compound & symmetry & theory & cell volume per atom [Å³ per atom] \\
\hline
Mg2Sc6N & Fm-3m & r2SCAN & 21.2 \\
Li4Ga4S4Te3Se & P1, no. 1 & PBEsol & 23.4 \\
Sc6As2PSb3 & C2/m, no. 12 & r²SCAN+SOC & 22.5 \\
CaScNi2Al4 & Amm2 & PET-OMat-S (machine-learned potential) & 17.1 \\
ScTiVIr2 & I-4m2, no. 119 & vdW-DF3-opt2 & 17.7 \\
Cu4Ge & I4/m, no. 87 & optB86b-vdW & 12.4 \\
Y2TeSe & P4mm, no. 99 & PBEsol & 25.6 \\
Ti8CdCu3 & C2/m, no. 12 & PBEsol & 15.6 \\
CoCrP2 & Pmc21, no. 26 & PBEsol & 11.5 \\
In2Al2BAs3P2 & Cm, no. 8 & PET-OMat-S+D3(BJ) (machine-learned potential) & 21.4 \\
BaSrGe3 & Cmcm, no. 63 & PET-OMAD-S (machine-learned potential) & 27.6 \\
V4AgS8 & I-4m2 & PBEsol & 16.9 \\